DFT results

Cu2BeGeTe4 (I-4), electrons / HSE06 + spin-orbit coupling / thermoelectric power (TEP) at 900 K with doping of 1e+18 per cubic centimetre: -126 μV K⁻¹ / thermoelectric power (TEP) at 900 K with doping of 1e+19 per cubic centimetre: -338 μV K⁻¹ / thermoelectric power (TEP) at 900 K with doping of 1e+20 per cubic centimetre: -199 μV K⁻¹ / thermoelectric power (TEP) at 900 K with doping of 1e+21 per cubic centimetre: -84 μV K⁻¹